Simulation summary

- BaGe$_{2}$Mg$_{2}$ (100) (#139), t$_{film}$ = 6.9 Å: rVV10 WF 3.68 eV
- AlIn$_{4}$N$_{5}$ (100) (#119), t$_{film}$ = 5.1 Å: TASK (remark: doubtful: the cells may differ in a second way, such as a distortion that only some of them made, so their differences needn't come from the stated change) E$_{vac}$ − E$_{VBM}$ 4.88 eV